First-principles data

1. a-InGaZnO$_{4}$ obtained at a quenching rate of 270 K ps⁻¹, O atom (of a hydroxyl; neighbours In at 2.10 Å (which has 6 O), In at 2.13 Å (5 O); H at 0.977 Å; 0.98 Å from the defect) at an O vacancy holding two H (charge +2; as one H on metal and a hydroxyl; the missing O was bonded to 3 Zn; nearest metals Zn at 1.8 Å, Zn at 2.2 Å, Zn at 2.5 Å, Zn at 3.2 Å and In at 3.7 Å): DFT (r2SCAN) (remark: not checked against measurements; a learned potential made the glass; without the cell's charged background, about 0.2 eV higher per unit of positive charge; with the core hole its sign may differ) initial-state ΔBE(O 1s) vs. the O mean in the defect-free film 0.72 eV, initial-state contribution to the O 1s binding energy shift, referenced to the same atom with no defect present 1.08 eV